[GGA-PBEsol] Pd₃HgCd₂ (P4/mmm), wavelength: 800, thickness: 10: CIELAB chroma C*ab = 4, solar absorptance αs (flat surface) = 35 %, visible light transmittance of a 10 nm thick film = 34 %, width of the photon-energy range with indefinite permittivity = 0.00 eV
[r²SCAN] UIr₂B₂C (I4/mmm), wavelength: 633, thickness: 10: CIELAB chroma C*ab = 4, solar absorptance αs (flat surface) = 47 %, T_vis (daylight, 10 nm thick film) = 21 %, width of the photon-energy range with indefinite permittivity = 0.00 eV, difference in reflectivity between polarization directions at a wavelength of 633 nm = 6 points
[GGA-PBE] Y2MgGa2 (P4/mbm), wavelength: 633, thickness: 10: CIELAB chroma C*ab = 5, solar absorptance αs (flat surface) = 44 %, visible light transmittance of a 10 nm thick film = 32 %, width of the photon-energy range with indefinite permittivity = 0.00 eV
[r²SCAN+D4] zirconium triiodide (ZrI₃) (P6₃/mcm): CIELAB chroma C*ab = 11, L* value = 48, CIELAB a* = 1, colour coordinate b* = -11, smallest principal plasma frequency ħω_p = 0.62 eV, localised surface plasmon Q factor (−ε1/ε2) for 633 nm light = 0.00
[GGA-PBEsol] Au4Sn5 (I4/m), wavelength: 633, thickness: 10: CIELAB chroma C*ab = 1, solar absorptance αs (flat surface) = 25 %, T_vis (daylight, 10 nm thick film) = 17 %, width of the photon-energy range with indefinite permittivity = 0.00 eV, difference in reflectivity between polarization directions at a wavelength of 633 nm = 10 points, volume-normalized absorption cross-section of a small spherical particle in water, averaged over λ = 400–700 nm = 11.2 μm² per μm³
[GGA-PBEsol] Sc₂HfSe₄ (Cmmm), wavelength: 633, thickness: 200: CIELAB chroma C*ab = 6, solar absorptance αs (flat surface) = 60 %, T_vis (daylight, 200 nm thick film) = 0.0 %, width of the photon-energy range with indefinite permittivity = 0.00 eV, difference in reflectivity between polarization directions at a wavelength of 633 nm = 4 points
[GGA-PBE] SrMgCd₂ (Cmcm), wavelength: 300, thickness: 10: CIELAB chroma C*ab = 7, solar absorptance αs (flat surface) = 23 %, visible light transmittance of a 10 nm thick film = 40 %, width of the photon-energy range with indefinite permittivity = 0.00 eV
[GGA-PBE] Mg₂Cu₃Zn (R-3m), wavelength: 633, thickness: 10: CIELAB chroma C*ab = 11, solar absorptance αs (flat surface) = 23 %, T_vis (daylight, 10 nm thick film) = 36 %, width of the photon-energy range with indefinite permittivity = 0.00 eV, difference in reflectivity between polarization directions at a wavelength of 633 nm = 9 points, volume-normalized absorption cross-section of a small spherical particle in water, averaged over λ = 400–700 nm = 20.0 μm² per μm³
[r²SCAN+rVV10] CoSe₂Cl₂ (P2/m), wavelength: 2000, thickness: 10: CIELAB chroma C*ab = 5, solar absorptance αs (flat surface) = 61 %, T_vis (daylight, 10 nm thick film) = 53 %, width of the photon-energy range with indefinite permittivity = 1.09 eV, difference in reflectivity between polarization directions at a wavelength of 2000 nm = 67 points
[GGA-PBEsol] OsO₂Cl (P4/mmm), wavelength: 633, thickness: 20: CIELAB chroma C*ab = 8, solar absorptance αs (flat surface) = 18 %, T_vis (daylight, 20 nm thick film) = 33 %, width of the photon-energy range with indefinite permittivity = 0.00 eV, difference in reflectivity between polarization directions at a wavelength of 633 nm = 30 points
[GGA-PBEsol] ZrSiP (Pnma), wavelength: 633, thickness: 10: CIELAB chroma C*ab = 1, solar absorptance αs (flat surface) = 49 %, visible light transmittance of a 10 nm thick film = 21 %, width of the photon-energy range with indefinite permittivity = 0.00 eV
[GGA-PBE] ScCrC₂ (P6₃/mmc), wavelength: 633, thickness: 10: CIELAB chroma C*ab = 12, solar absorptance αs (flat surface) = 44 %, T_vis (daylight, 10 nm thick film) = 44 %, width of the photon-energy range with indefinite permittivity = 0.00 eV, difference in reflectivity between polarization directions at a wavelength of 633 nm = 10 points
[r²SCAN] HfGeS (P4/nmm), wavelength: 633, thickness: 10: CIELAB chroma C*ab = 1, solar absorptance αs (flat surface) = 53 %, T_vis (daylight, 10 nm thick film) = 31 %, width of the photon-energy range with indefinite permittivity = 0.57 eV, difference in reflectivity between polarization directions at a wavelength of 633 nm = 1 points
[GGA-PBEsol] BaPtBi (P-6m2), wavelength: 633, thickness: 10: CIELAB chroma C*ab = 15, solar absorptance αs (flat surface) = 53 %, T_vis (daylight, 10 nm thick film) = 48 %, width of the photon-energy range with indefinite permittivity = 0.00 eV, difference in reflectivity between polarization directions at a wavelength of 633 nm = 31 points, volume-normalized absorption cross-section of a small spherical particle in water, averaged over λ = 400–700 nm = 19.8 μm² per μm³
[GGA-PBEsol] Ir₂GaGe (Fm-3m), wavelength: 800, thickness: 10: CIELAB chroma C*ab = 3, solar absorptance αs (flat surface) = 39 %, T_vis (daylight, 10 nm thick film) = 27 %, width of the photon-energy range with indefinite permittivity = 0.00 eV, difference in reflectivity between polarization directions at a wavelength of 800 nm = 0 points
[GGA-PBEsol] palladium diantimonide (PdSb₂) (Fm-3m), wavelength: 633, thickness: 10: CIELAB chroma C*ab = 6, solar absorptance αs (flat surface) = 30 %, T_vis (daylight, 10 nm thick film) = 16 %, width of the photon-energy range with indefinite permittivity = 0.00 eV, difference in reflectivity between polarization directions at a wavelength of 633 nm = 0 points, volume-normalized absorption cross-section of a small spherical particle in water, averaged over λ = 400–700 nm = 14.5 μm² per μm³